DFT results

* the aqueous cleavage of the Si-Ge bond of Si(GeH3)2F-GeH3 (a cluster model of SiGe) by HF2⁻, 3 further explicit waters, etchant at 1 mol/L, associative path: ωB97M-V/SMD//B3LYP-D4 (remark: this method missed its lab check; rough, as its top isn't a saddle; ωB97M-V's barriers for Ge and SiGe are far above those from measured etch rates) gas-phase electronic energy term in the Gibbs free energy barrier ΔG‡ at 25 °C -49.5 kJ mol⁻¹, continuum solvation correction ΔΔG_solv to the free-energy barrier at 25 °C 46.0 kJ mol⁻¹, ZPE correction to the activation free energy at 25 °C 3.8 kJ mol⁻¹, thermal enthalpy contribution to ΔG‡ at 25 °C 1.1 kJ mol⁻¹, entropic contribution (−TΔS‡) to the Gibbs free energy of activation at 25 °C 53.7 kJ mol⁻¹
* aqueous cleavage of the Si-O bond of Si(OCH3)2(CH2OC(O)(CH2CH2CH3))-OCH3 by acid hydrolysis with H3O⁺, explicit solvation by 3 further H2O, 1 mol dm⁻³ etchant, by an associative mechanism: ωB97M-V/SMD//B3LYP-D4 (remark: this method missed its lab check; probably too high, as the hydronium must stay beside the bond) gas-phase electronic energy term in the Gibbs free energy barrier ΔG‡ at 25 °C -84.5 kJ mol⁻¹, continuum solvation correction ΔΔG_solv to the free-energy barrier at 25 °C 72.5 kJ mol⁻¹, ZPE correction to the activation free energy at 25 °C 13.7 kJ mol⁻¹, thermal enthalpy contribution to ΔG‡ at 25 °C -6.1 kJ mol⁻¹, entropic contribution (−TΔS‡) to the Gibbs free energy of activation at 25 °C 71.1 kJ mol⁻¹
* hydrolytic Si–N bond scission by H3O⁺ in aqueous acid for silicon oxynitride modeled as the Si(OSiH3)2(OH)-NHSiH3 cluster, explicit solvation by 3 further H2O, 1 mol dm⁻³ etchant, by an associative mechanism: ωB97M-V/SMD//B3LYP-D4 (remark: this method missed its lab check; ωB97M-V's Si-N barriers are far below those from measured etch rates) gas-phase electronic energy term in the Gibbs free energy barrier ΔG‡ at 25 °C -93.5 kJ mol⁻¹, continuum solvation correction ΔΔG_solv to the free-energy barrier at 25 °C 60.8 kJ mol⁻¹, ZPE correction to the activation free energy at 25 °C 18.8 kJ mol⁻¹, thermal enthalpy contribution to ΔG‡ at 25 °C -4.6 kJ mol⁻¹, entropic contribution (−TΔS‡) to the Gibbs free energy of activation at 25 °C 66.1 kJ mol⁻¹
* aqueous Si(OSiH3)2Cl-OSiH3 + HF reaction (Si–O cleavage, SiO2 cluster model), explicit solvation by 3 further H2O, 1 mol dm⁻³ etchant, by an associative mechanism: ωB97M-V/SMD//B3LYP-D4 (remark: this method missed its lab check) gas-phase electronic energy term in the Gibbs free energy barrier ΔG‡ at 25 °C 5.6 kJ mol⁻¹, continuum solvation correction ΔΔG_solv to the free-energy barrier at 25 °C -22.9 kJ mol⁻¹, ZPE correction to the activation free energy at 25 °C 7.7 kJ mol⁻¹, thermal enthalpy contribution to ΔG‡ at 25 °C -3.3 kJ mol⁻¹, entropic contribution (−TΔS‡) to the Gibbs free energy of activation at 25 °C 65.5 kJ mol⁻¹
* aqueous cleavage of the Hf-O bond of Hf(OH)3-OTi(OH)3 (a cluster model of doped or mixed HfO2) by HCl, 1 M pre-complexed etchant, +3 explicit H2O, new metal-ligand bond forms first: ωB97M-V/SMD//B3LYP-D4 (remark: this method missed its lab check; the metal has fewer neighbors than in many solids, so may react far more easily than its film; the metal may hold too few waters; ωB97M-V's barriers on metals are below measured ones; forms with a further bridge, which can be much lower, were left out) gas-phase electronic energy term in the Gibbs free energy barrier ΔG‡ at 25 °C 33.5 kJ mol⁻¹, continuum solvation correction ΔΔG_solv to the free-energy barrier at 25 °C 41.6 kJ mol⁻¹, ZPE correction to the activation free energy at 25 °C 1.1 kJ mol⁻¹, thermal enthalpy contribution to ΔG‡ at 25 °C -3.8 kJ mol⁻¹, entropic contribution (−TΔS‡) to the Gibbs free energy of activation at 25 °C 7.6 kJ mol⁻¹
* aqueous oxidation of the Si-Si bond of SiF-Si at a corner of a ten-atom cage cut from silicon and capped with H, as on a (111) face (a cluster model of silicon) by HO2⁻, 3 more waters included explicitly, 1 mol dm⁻³ etchant, oxidation proceeds stepwise: ωB97M-V/SMD//B3LYP-D4 (remark: this method missed its lab check) gas-phase electronic energy term in the Gibbs free energy barrier ΔG‡ at 25 °C 108.9 kJ mol⁻¹, continuum solvation correction ΔΔG_solv to the free-energy barrier at 25 °C -29.1 kJ mol⁻¹, ZPE correction to the activation free energy at 25 °C -11.6 kJ mol⁻¹, thermal enthalpy contribution to ΔG‡ at 25 °C 2.8 kJ mol⁻¹, entropic contribution (−TΔS‡) to the Gibbs free energy of activation at 25 °C -7.4 kJ mol⁻¹
* acid hydrolysis of the Si–C bond in Si(OH)3-CH(SiH3)2 (a cluster model of SiC or SiCO) by H3O⁺ in aqueous solution, 3 additional explicit water molecules, 1 M etchant, dissociative pathway: ωB97M-V/SMD//B3LYP-D4 (remark: this method missed its lab check; probably too high, as the hydronium must stay beside the bond) gas-phase electronic energy term in the Gibbs free energy barrier ΔG‡ at 25 °C 58.2 kJ mol⁻¹, continuum solvation correction ΔΔG_solv to the free-energy barrier at 25 °C 52.8 kJ mol⁻¹, ZPE correction to the activation free energy at 25 °C 5.4 kJ mol⁻¹, thermal enthalpy contribution to ΔG‡ at 25 °C -6.0 kJ mol⁻¹, entropic contribution (−TΔS‡) to the Gibbs free energy of activation at 25 °C 67.7 kJ mol⁻¹
* aqueous Ti(OH)2F-OTi(OH)3 + HF reaction (Ti–O cleavage, TiO2 cluster model), pathway with the entering group first bound to the metal, at 1 M etchant with 3 more explicit waters: ωB97M-V/SMD//B3LYP-D4 (remark: this method missed its lab check; the metal has fewer neighbors than in many solids, so may react far more easily than its film; the metal may hold too few waters; ωB97M-V's barriers on metals are below measured ones; forms with a further bridge, which can be much lower, were left out) gas-phase electronic energy term in the Gibbs free energy barrier ΔG‡ at 25 °C 57.0 kJ mol⁻¹, continuum solvation correction ΔΔG_solv to the free-energy barrier at 25 °C 7.6 kJ mol⁻¹, ZPE correction to the activation free energy at 25 °C -12.6 kJ mol⁻¹, thermal enthalpy contribution to ΔG‡ at 25 °C 1.7 kJ mol⁻¹, entropic contribution (−TΔS‡) to the Gibbs free energy of activation at 25 °C -6.2 kJ mol⁻¹
* the aqueous cleavage of the Si-N bond of Si(NH2)2(OH)-NHSiH3 (a cluster model of silicon nitride) by NH3, 3 further explicit waters, etchant at 1 mol/L, associative path: ωB97M-V/SMD//B3LYP-D4 (remark: this method missed its lab check; ωB97M-V's Si-N barriers are far below those from measured etch rates) gas-phase electronic energy term in the Gibbs free energy barrier ΔG‡ at 25 °C 69.4 kJ mol⁻¹, continuum solvation correction ΔΔG_solv to the free-energy barrier at 25 °C -52.1 kJ mol⁻¹, ZPE correction to the activation free energy at 25 °C 11.8 kJ mol⁻¹, thermal enthalpy contribution to ΔG‡ at 25 °C -8.2 kJ mol⁻¹, entropic contribution (−TΔS‡) to the Gibbs free energy of activation at 25 °C 70.5 kJ mol⁻¹
* Si-Cl bond cleavage in SiH(SiH3)2-Cl (cluster model of halogen-etched Si) by aqueous HF2⁻, explicit solvation by 3 further H2O, 1 mol dm⁻³ etchant, by an associative mechanism: ωB97M-V/SMD//B3LYP-D4 (remark: this method missed its lab check; rough, as its top isn't a saddle) gas-phase electronic energy term in the Gibbs free energy barrier ΔG‡ at 25 °C 129.4 kJ mol⁻¹, continuum solvation correction ΔΔG_solv to the free-energy barrier at 25 °C -88.0 kJ mol⁻¹, ZPE correction to the activation free energy at 25 °C -4.3 kJ mol⁻¹, thermal enthalpy contribution to ΔG‡ at 25 °C 0.4 kJ mol⁻¹, entropic contribution (−TΔS‡) to the Gibbs free energy of activation at 25 °C -2.6 kJ mol⁻¹
* HF-assisted hydrolysis of the Si–Cl bond in SiCl3-Cl in aqueous solution, explicit solvation by 3 further H2O, 1 mol dm⁻³ etchant, by an associative mechanism: ωB97M-V/SMD//B3LYP-D4 (remark: this method missed its lab check) gas-phase electronic energy term in the Gibbs free energy barrier ΔG‡ at 25 °C 42.3 kJ mol⁻¹, continuum solvation correction ΔΔG_solv to the free-energy barrier at 25 °C 20.7 kJ mol⁻¹, ZPE correction to the activation free energy at 25 °C -7.6 kJ mol⁻¹, thermal enthalpy contribution to ΔG‡ at 25 °C -1.4 kJ mol⁻¹, entropic contribution (−TΔS‡) to the Gibbs free energy of activation at 25 °C 3.5 kJ mol⁻¹
* aqueous-phase oxidation of the germanium–silicon bond in GeH2(SiH3)-SiH3 (a model cluster for SiGe) using H2O2 as the oxidant along with HF, one-step oxidation by 1 molar preassociated etchant with 3 added explicit waters: ωB97M-V/SMD//B3LYP-D4 (remark: this method missed its lab check; ωB97M-V's barriers for Ge and SiGe are far above those from measured etch rates) gas-phase electronic energy term in the Gibbs free energy barrier ΔG‡ at 25 °C 74.5 kJ mol⁻¹, continuum solvation correction ΔΔG_solv to the free-energy barrier at 25 °C -5.3 kJ mol⁻¹, ZPE correction to the activation free energy at 25 °C -0.3 kJ mol⁻¹, thermal enthalpy contribution to ΔG‡ at 25 °C 0.4 kJ mol⁻¹, entropic contribution (−TΔS‡) to the Gibbs free energy of activation at 25 °C 49.1 kJ mol⁻¹
* the aqueous cleavage of the Ge-Si bond of Ge(SiH3)(OH)2-SiH3 (a cluster model of SiGe) by F⁻, 6 further explicit waters, etchant at 1 mol/L, direct path with no adduct: ωB97M-V/SMD//B3LYP-D4 (remark: this method missed its lab check; ωB97M-V's barriers for Ge and SiGe are far above those from measured etch rates) gas-phase electronic energy term in the Gibbs free energy barrier ΔG‡ at 25 °C -9.0 kJ mol⁻¹, continuum solvation correction ΔΔG_solv to the free-energy barrier at 25 °C 72.4 kJ mol⁻¹, ZPE correction to the activation free energy at 25 °C 2.2 kJ mol⁻¹, thermal enthalpy contribution to ΔG‡ at 25 °C 0.5 kJ mol⁻¹, entropic contribution (−TΔS‡) to the Gibbs free energy of activation at 25 °C 53.8 kJ mol⁻¹